Calculated properties

Compound  Symmetry  Case  Theory  Remark  Result
SrCaZrPbO6  R3  -0.8% uniaxial strain along [1-100]  HSEsol+SOC  -  computed lowest direct bandgap 4.074 eV
AuPbAs  P3m1  -  HSE12s  -  frequency of the lowest Γ-point optical mode (negative values denote imaginary frequencies) 41.48 cm-1
V3Ta2WC6  P4mm  -  AM05  doubtful: it includes the strain energy of another functional's geometry  E_f -0.39 eV per atom
Y2Fe2Ga  Immm  -  SevenNet-0 (machine-learned potential)  doubtful: it relaxed to a cell whose proportions differ from the given one's by over 8%  atomic volume 18.6 A^3/atom
ordered In0.25Ga0.75Sb0.25As0.75  Pm  -  MACE-MPA-0+D3(BJ) (machine-learned potential)  -  E_f -0.22 eV per atom
Ru3PtNi2  P3m1  -  r²SCAN  -  transverse sound velocity vt of the polycrystalline aggregate 3.003 km/s; Debye temperature (elastic) 424.3 K
YIr2Ga2  I4/mmm  -  r²SCAN  without LO-TO splitting  ω_max(Γ) 269 cm-1
Pd2PtAl  P4/mmm  -  PBEsol  -  E_f -0.57 eV per atom
Rb2ZnGeSe4  I-42m  -  PET-OMAD-S (machine-learned potential)  -  E_f -0.79 eV per atom
Y2AgSn  Fm-3m  -  TPSS  -  N(E) within ~0.2 eV of EF 0.961 states/eV per atom; mean magnitude of the group velocity on the Fermi surface 2.315 10⁵ m/s
NiAgCu3  Imm2  (001) in-plane biaxial strain of -3%  MS1  -  N(E) within ~0.2 eV of EF 0.477 states/eV per atom
SrClI  P4/nmm  at the lattice parameters of SrBrI  evGW0@r²SCAN  -  computed E_gap 6.21 eV